DFT results

Task: estimate the HSE06+D3(BJ) result for a sheet of NbSn2S4Se2 in C2/m (2 layers) (remark: doubtful).
Answer: electron work function 5.65 eV

Q: What does BEEF-vdW give for a neutral Sc-on-Zn antisite (site 4 of 4) in Mg3ScZn8 in P3m1 (36-atom cell)?
A: The density of electronic states g(E) within roughly 0.4 eV on either side of the Fermi level is 0.399 states/eV per atom.

Q: What does r2SCAN meta-GGA give for the (110) surface of Ag2CuIn4 in C2/m (12.2 Å film)?
A: The calculated bandgap energy is 0.00 eV.

Task: estimate the HISS result for AuO in #14.
Answer: calculated bandgap energy 1.45 eV

Q: What does DFT-LDA give for a (0001)-oriented film of Rh (about 13 Å thick, with Ni for the outermost Rh)?
A: The electron work function is 4.93 eV.

Q: What does DFT-LDA give for the (100) surface of AgCuTl2Cl6 in I4/mmm (13.7 Å film)?
A: The calculated bandgap energy is 0.00 eV.

Task: estimate the r2SCAN+D3(BJ)-ATM result for the AlInSc<sub>2</sub>N<sub>4</sub>(110) surface in #123 (11.1 Å film).
Answer: calculated bandgap energy 0.86 eV

Task: estimate the DFT (PBEsol) result for a neutral selenium-on-tellurium antisite defect (Se<sub>Te</sub>) (site 1 of 3) in Cd<sub>3</sub>MgSeTe<sub>3</sub> in #160 (32-atom cell, from the pure elements).
Answer: ΔE<sub>f</sub> -0.42 eV